Simulation summary

At the HSE06 (partly with r²SCAN force constants) + T-matrix and Boltzmann transport level, interstitial Co in zinc blende BP (q = +1, S = 2/2, without phonon–carrier scattering, n_def = 1×10²⁰ cm⁻³) (remark: the same calculation in r2SCAN missed its lab check on dopants that give free carriers; leaves out scattering by the defect's spin or reorientation; from a small supercell, whose images affect the defect strongly) shows a lattice thermal conductivity κ_L at 300 K with the defect modeled as a massless force-constant perturbation of 359 W/mK.
At the transition-state theory with Eckart tunneling on PW6B95-D3(BJ)//ωB97X-D3(BJ) level, the gas-phase ligand exchange SiH2I2 + Al(N(CH3)2)3 → SiHI2N(CH3)2 + AlH(N(CH3)2)2 (remark: not checked against measurements; part of the path wasn't followed, so the barrier may be higher; a far lower saddle may exist; overstated, as the saddle lies below the reactants) shows a log₁₀ of the rate coefficient in cm³ molecule⁻¹ s⁻¹ at 100 °C in the high-pressure limit of -14.4, a log₁₀ of the rate coefficient in cm³ molecule⁻¹ s⁻¹ at 200 °C in the high-pressure limit of -14.7, a log₁₀ of the rate coefficient in cm³ molecule⁻¹ s⁻¹ at 300 °C in the high-pressure limit of -14.8 and a log₁₀ of the rate coefficient in cm³ molecule⁻¹ s⁻¹ at 400 °C in the high-pressure limit of -15.0.
According to TASK, V_O+NH near the interface of amorphous HfO₂ on amorphous In₂O₃ (d_int = 0.0 Å (in a-HfO₂, from interface #1)) (remark: one site in one model; the glass itself may hold the carrier; the passivant doesn't stay bonded at the defect; the defect moves or rebonds away from this site; includes a wider rearrangement of the stack; the same calculation in HSE06 missed its lab check) has a (+3/0) charge transition level above the VBM of amorphous In₂O₃ of 0.84 eV.
According to PBEsol on HSE06 geometries, the F–Cl complex (F(O)–Cl(O)) in monoclinic ZrO₂ (#14) (charge +1, spin 1/2, on the O site with 3 Zr at a mean 2.09 Å and the O site with 3 Zr at a mean 2.09 Å, about C1 symmetry, nucleus: Zr with 5 O at 2.11 to 2.21 Å, 1 F at 2.30 Å and 1 Cl at 2.45 Å, with the most spin) (remark: not checked against measurements) has a C_Q(⁹¹Zr) of -41.7 MHz.
At the HSE06 ΔSCF on r²SCAN geometries level, an O atom (neighbours Ga at 1.84 Å (which has 4 O), Ga at 1.93 Å (5 O), Zn at 2.12 Å (3 O), Zn at 2.23 Å (4 O); 2.57 Å from the defect) at interstitial H (charge -1; as H on metal; nearest metals Zn at 1.7 Å, Zn at 1.7 Å, Zn at 2.8 Å, Zn at 3.1 Å and Ga at 3.2 Å) in a-GaZnO (Ga:Zn = 1:1) (remark: not checked against measurements; a learned potential made the glass; usually not the lowest form at this charge; without the cell's charged background, about 0.2 eV higher per unit of positive charge) shows a core-electron binding energy shift ΔCEBE of O 1s from the O mean in the defect-free film of -0.47 eV.
According to DFT-r2SCAN, an O atom (bonded to 2 In and 1 Ga; 2.73 Å from the defect) at an O vacancy (charge +2; the missing O was bonded to 2 In and 1 Ga; nearest metals Ga at 2.3 Å, In at 2.5 Å, In at 2.5 Å, Ga at 2.6 Å and In at 2.9 Å) in a-InGaO (In:Ga = 3:1) (remark: not checked against measurements; a learned potential made the glass; without the cell's charged background, about 0.2 eV higher per unit of positive charge; with the core hole its sign may differ) has an initial-state O 1s core-level shift (CLS) from the mean O binding energy in the defect-free film of 0.44 eV and an initial-state contribution to the O 1s binding energy shift, referenced to the same atom with no defect present of 0.34 eV.
At the ωB97M-V//r²SCAN+rVV10 level, the reaction Ga(OCH3)2* + F* + CH3OH(g) → Ga(OCH3)3* + HF(g) at the added Ga atom (originally bonded to 6 F) on (011̄2) surface of GaF₃ with one extra GaF₃ unit (2.01 nm² surface cell) (remark: not checked against measurements) shows a ligand-uptake reaction energy of -0.15 eV.
According to PBEsol on r²SCAN geometries, interstitial Sb in cubic Mo₃Si (#223) (remark: not checked against measurements; it pushes an atom of Si off its site) has an E_sol(Sb) vs. bulk Sb of 7.59 eV.
At the rev-vdW-DF2 level, N₂O* → N₂* + O* on Ru(0001) at a DMPD precoverage of 1.3 nm⁻² (1.59 nm² cell, dmpd: 2,4-dimethylpentadienyl) (remark: this method missed its lab check on clean surfaces' barriers; the clean surface's value is doubtful; the clean surface's cell may differ in width) shows a ΔE_TS relative to the clean surface (gas-phase reference for both) of -0.15 eV.
According to DFT-r2SCAN, an O atom (of a hydroxyl; neighbours Ga at 1.91 Å (which has 4 O), In at 2.29 Å (6 O), In at 2.33 Å (6 O); H at 0.991 Å; 0.99 Å from the defect) at interstitial H (charge +1; as a hydroxyl; nearest metals Ga at 2.4 Å, Ga at 2.5 Å, In at 2.5 Å, Ga at 2.6 Å and In at 2.8 Å) in a-InGaO (In:Ga = 1:2) (remark: such values missed their lab check; a learned potential made the glass) has a ¹⁷O NMR quadrupolar coupling parameter C_Q of -5.03 MHz and an asymmetry parameter of the nuclear quadrupole interaction of 0.19.
At the HSE06 on r²SCAN geometries level, rutile GeO₂ (P42/mnm) with a 6.25% Mo fraction on the Ge sublattice (2.2×10²¹ cm⁻³) (neutral dopants in a periodic supercell, undoped r2SCAN lattice parameters, without SOC) (remark: not checked against measurements) shows a mean energy of the second-lowest minority-spin Mo d level in the conduction band above the valence band edge of 5.45 eV, an onset of the second-lowest minority-spin Mo-d level in the conduction band above E_VBM of 5.37 eV, a second-lowest minority-spin Mo-d level in the conduction band, top edge vs. VBM of 5.53 eV, a fractional occupancy of the second-lowest Mo d-derived level in the conduction band, minority spin of 0.0 % and an on-site Mo weight of the 2nd-lowest minority-spin Mo d state in the CB of 72 %.
According to r²SCAN+rVV10, the reaction N-SiH2(NHtBu)* + H → N-SiH(NHtBu)* + H2 (hydrogen abstraction by a radical; following N-H* + SiH2(NHtBu)2 → N-SiH2(NHtBu)* + tBuNH2; the grafted Si is bonded to one NH of the surface) on β-Si₃N₄(0001) terminated with 6.0 NH₂ and 6.0 NH groups per nm² (1.50 nm² supercell) (remark: no other adsorption site was searched) has a ZPE contribution to the adsorption energy of the intact reactant of 0.04 eV.
According to r²SCAN+rVV10, one Se atom on free-standing monolayer h-BN with a 21.8° tilt boundary of pentagons and heptagons, with B-B bonds (the relaxed defect's two sides differ, and one is called the upper) (remark: r2SCAN+rVV10 missed the one such barrier measured; bonds of the sheet break open; the atom probably desorbs more easily than it passes) has a penetration barrier from the landing site, approaching from above of 5.59 eV and a barrier to pass through the sheet from where it lands, from below of 4.68 eV.
According to DFT-r2SCAN, the Y–C complex (Y(Al)–C(N)) in 2H-AlN (charge state +3) (remark: such values missed their lab check; an unsure alignment) has an initial-state N 1s core-level binding energy shift relative to the pristine crystal for an atom 2.5 Å from the defect center of 3.69 eV, an initial-state N 1s core-level binding energy shift relative to the pristine crystal for an atom 2.8 Å from the defect center of 0.93 eV, an initial-state N 1s core-level binding energy shift relative to the pristine crystal for an atom 2.9 Å from the defect center of 1.57 eV, an initial-state N 1s core-level binding energy shift relative to the pristine crystal for an atom 3.0 Å from the defect center of 1.20 eV, an initial-state E_B(defective) − E_B(pristine) for N 1s, averaged over 2 atoms 3.1 Å from the defect center of 0.81 eV and an initial-state N 1s core-level binding energy shift relative to the pristine crystal for an atom 3.3 Å from the defect center of 1.76 eV.
According to HSE06 on r²SCAN geometries, germanium replacing gallium at the arsenic core of the Lomer edge dislocation in cubic GaAs (#216) (Burgers vector 1/2⟨110⟩, line along ⟨110⟩, glide plane (001), core structure: 5/7 ring, one defect per 16.0 Å of line) (remark: not checked against measurements; the crystal between the cell's cores is strongly sheared) has an equilibrium charge state q at the dislocation core for E_F = E_VBM + 47% of E_g of 1 e and a stable q (bulk site, E_F 47% of the way from VBM to CBM) of 1 e.
At the DD-RSH-CAM level, Gd on the Al site in cubic ordered In₀.₇₅Al₀.₂₅As (#215) (atomically ordered alloy) shows an only stable charge state of 0.00 e.
At the PBEsol on HSE06 geometries level, Hg on Hf's site in monoclinic HfO2 (P21/c) (charge -1, spin 1/2, about C1 symmetry, nucleus: O with 3 Hf at 2.05 to 2.14 Å, 2.67 Å from the atom with the most spin) shows an isotropic hyperfine parameter a for ¹⁷O of -2.57 MHz, an anisotropic ¹⁷O hyperfine coupling constant b (A∥ = a + 2b) of -5.35 MHz, an e²qQ/h for ¹⁷O of -0.42 MHz and a Voronoi spin population of the atom of 0.034 electrons.
At the rev-vdW-DF2 level, Zr in place of one Pd atom in the top plane of the Pd(100) surface shows a signed vertical distance of Zr above the clean slab's top atoms of 0.00 angstrom, an off-center displacement of Zr of 0.00 angstrom, a Zr–Pd nearest-neighbour distance of 2.72 angstrom, a net Bader charge of Zr of 1.59 e and a maximum relaxation distance of any host atom of 0.07 angstrom.
According to DFT-PBEsol, perovskite SrTiO₃:Ba (4 Ba_Sr per 8 f.u.) (one quasi-random cell, (110) film at -2% biaxial strain, space group Ama2, pseudocubic axes a ≤ b) (remark: not checked against measurements; for one orientation of the dopants; the cell is polar, so this may be a frozen ferroelectric's response; omits the quantum motion that keeps real SrTiO3 non-polar; includes local shifts around the defects) has an ionic polarization calculated from formal charges of 18.0 μC cm⁻².
At the harmonic transition-state theory on RPBE//rev-vdW-DF2 level, AlH₃* + CuI* -> AlH₃I* + Cu* on Al/Cu-terminated η2 CuAl (001) (lattice parameters b < c < a) shows a log10 of the forward reaction rate per site in s⁻¹ at unit coverages and 200 °C of 2.6, a log10 of the forward reaction rate per site in s⁻¹ at unit coverages and 300 °C of 4.2, a log10 of the forward reaction rate per site in s⁻¹ at unit coverages and 400 °C of 5.3 and a log10 of the reverse reaction rate per site in s⁻¹ at unit coverages and 300 °C of 6.9.
At the B3LYP-D4/C-PCM level, the third transition state in the aqueous cleavage of the Si-O bond of SiF-O at a bridgehead of the cage Si(OSiH2O)3SiH (a cluster model of SiO2) by HF with H3O⁺ (3 further explicit waters, etchant at 1 mol/L, its parts already together, associative path; at this point: Si-O breaks) shows a r(Si–O_leaving) of 2.179 angstrom and an imaginary frequency (absolute value) of 101 1/cm.
According to r²SCAN with a full core hole, an O atom (neighbours Ga at 1.92 Å (which has 4 O), Zn at 1.96 Å (4 O), Zn at 2.03 Å (3 O), Zn at 2.15 Å (5 O); 2.89 Å from the defect) at an O vacancy (charge 0; the missing O was bonded to 1 Ga and 2 Zn; nearest metals Ga at 1.5 Å, Zn at 1.7 Å, Zn at 2.2 Å, Zn at 3.1 Å and Zn at 3.2 Å) in a-In–Ga–Zn–O with cation ratio In:Ga:Zn = 1:1:4 (1 eV broadening, energies calibrated against the measured ZnO peak) (remark: such values missed their lab check; a learned potential made the glass) has a leading-edge position of the O K-edge XAS at σ_abs = 0.25 Mb of 532.05 eV, a centre of gravity of the oxygen K-edge X-ray absorption spectrum over 528–548 eV of 538.62 eV, a X-ray absorption peak energy E_p (O K edge, 1st of 3 peaks) of 535.4 eV, an O K-edge absorption peak energy (2nd of 3 peaks) of 537.2 eV and a position of the 3rd of 3 oxygen K-edge X-ray absorption peaks of 540.1 eV.
According to r²SCAN+rVV10//rev-vdW-DF2, SiHCl₃* dissociating into SiHCl₂* and Cl* on Ru/Si-terminated RuSi (CsCl type) (110) precovered with 16.5 Ru per square nanometre (surface cell area 0.97 nm²) (remark: the same calculation in rev-vdW-DF2 missed its lab check on clean surfaces' barriers; the program warned about an electronic state; an adsorbed state may be short-lived; it may split as it lands; the saddle is mainly another motion than the bond's breaking; further bonds break past the saddle) has an activation energy from the adsorbed reactant of 0.08 eV.
At the TASK on r²SCAN geometries level, InGaZnO₄ in the R3m structure with 11.1% La occupancy of the Ga positions (dopant density 1.4×10²¹ cm⁻³) (crystalline, separate Ga and Zn layers, periodic dopants (q = 0), undoped r2SCAN cell, w/o SOC) (remark: not checked against measurements) shows a zone-folding-corrected conduction-band group velocity relative to the undoped band's, at the Fermi level that one electron per dopant would give of 1, a Bloch spectral weight of the unfolded CB where E_F would lie if each dopant donated one electron of 91 %, a La contribution to the conduction band at the energy reached by filling it with one electron per dopant of 1.9 % and a projected weight of the undoped conduction band on the atom to be replaced, at the level one electron per dopant would reach of 2.1 %.
According to DFT-HSE06, Ta_S in free-standing monolayer 2H-WS₂ (remark: such sites, shapes and spins missed their lab check) has a Ta–W bond length to the nearest neighbor (q = -1) of 2.62 angstrom and an atomic charge of Ta by Bader partitioning, total charge -1 of 0.84 e.
At the DFT-HSE06 level, Bi on Al's site in alpha-Al2O3 (R-3c) (charge +1, spin 1/2, about C3 symmetry, nucleus: Al with 6 O at 1.80 to 1.98 Å, 2.96 Å from the atom with the most spin, mean of 3 alike) (remark: the isotropic part lacks core polarization) shows a smallest-magnitude principal value of the ²⁷Al hyperfine tensor of -3.90 MHz, an intermediate-magnitude principal value of the ²⁷Al hyperfine tensor of -4.65 MHz and a largest-magnitude principal value of the ²⁷Al hyperfine tensor of -5.04 MHz.
At the LAK on r²SCAN geometries level, a Zn atom (bonded to 4 O at 1.94 to 2.01 Å) in amorphous In-Zn oxide (In:Zn = 1:2) (defect-free, quenched sample 6) (remark: such values missed their lab check; a learned potential made the glass; the sign means little, as η is near 1) shows a QCC C_Q for Zn-67 of -11.1 MHz.
At the DFT-r2SCAN level, an extra Rh atom in amorphous AlN (charge -1, mean over cells' lowest sites) (remark: this method missed its lab check; a learned potential made the glass) shows a shortest interatomic distance from Rh of 2.13 angstrom.
At the r²SCAN on HSE06 geometries level, the Zr–S complex (Zr(Si)–S(O)) in quartz (SiO₂) (#154) (charge +1, spin 1/2, about C1 symmetry, nucleus: S with 1 Si at 2.13 Å and 1 Zr at 2.75 Å, part of the defect and with the most spin) shows an e²Qq/h of ³³S of -38.4 MHz and a Voronoi spin population of the atom of 0.852 electrons.
At the ωB97M-V//ωB97X-D3(BJ) level, the gas-phase dissociation Ru(CO)2(tBu-dad)⁺ → Ru(CO)2⁺ + tBu-dad (tBu-dad: 1,4-di-tert-butyl-1,4-diazabutadiene) (remark: not checked against measurements; far from the other functionals) shows a 0 K dissociation energy of 4.38 eV.
According to rev-vdW-DF2, the reaction Si2Cl6* → SiCl2SiCl3* + Cl* on Si-terminated CoSi2(111) precovered with 3.4 acac per nm² (1.49 nm² cell, acac: acetylacetonate) (remark: this method missed its lab check on clean surfaces' barriers; the surface itself rearranges; the layer rearranges into a lower form than its reference; the layer has a lower arrangement that the search missed; counts from the reactant's rearranged layer; the top may be too high, as its layer is in a higher form than the reactant's; the barrier may be too low, as DFT didn't follow the whole path) has an activation energy from the adsorbed reactant of 1.01 eV.
At the ωB97M-V/C-PCM//B3LYP-D4 level, the aqueous cleavage of the Si-O bond of Si(C(CH3)3)(OH)2-OSiH3 (a cluster model of a low-k film or a silane's monolayer) by water (3 further explicit waters, in pure water, associative path) (remark: this method missed its lab check) shows an effective activation Gibbs energy at 25 °C (maximum rise above the lowest preceding minimum, reactants included) of 125.5 kJ/mol and a log10 of the Eyring rate constant per bond (s⁻¹) in pure water at 25 °C of -9.2.